## CrNi3 (Pmmm)
r2SCAN results
remark: doubtful
net spin moment: 0.89 Bohr magnetons per atom